compound & space group & theory & remark & Fermi surface area (both spin channels included) [Å⁻²] & Fermi velocity averaged over the Fermi surface [×10⁵ m/s] & electronic density of states at the Fermi energy, N(E$_F$) [states/(eV atom)] \\
\hline
YNi$_4$B & P6/mmm & PBEsol & not checked against measurements & 19.9 & 4.16 & 0.379 \\
9R Li & R-3m & HSE06 & not checked against measurements & 31.1 & 9.92 & 0.433 \\
AlB2-type ScB$_2$ & - & RPBE & not checked against measurements & 29.9 & 6.24 & 0.323 \\
α-ThSi2-type LaSi$_2$ & - & HSE06 & not checked against measurements & 20.7 & 8.49 & 0.367 \\
Cu3Au-type ZrIr$_3$ & - & r2SCAN + SOC & not checked against measurements & 34.6 & 5.72 & 0.659 \\
Al5Mo & R-3c & PBEsol & not checked against measurements & 14.3 & 6.63 & 0.247 \\
LuOs2Si2 & I4/mmm & LAK & not checked against measurements & 25.9 & 5.33 & 0.534 \\
NbRh$_3$ & P6$_3$/mmc & LAK & not checked against measurements & 33.3 & 5.51 & 0.590 \\
theta-CuAl2 & I4/mcm & r2SCAN & not checked against measurements & 39.1 & 12.1 & 0.313 \\
MgCu$_4$In & F$\bar{4}$3m & PBEsol & not checked against measurements & 35.5 & 8.00 & 0.448 \\
Mg & Im-3m & HSE06 & not checked against measurements; the lattice has imaginary phonons at 295 K in one or more functionals & 35.3 & 13.9 & 0.367 \\
Ti2AlC MAX phase & P63/mmc & TASK & not checked against measurements & 18.6 & 5.65 & 0.290 \\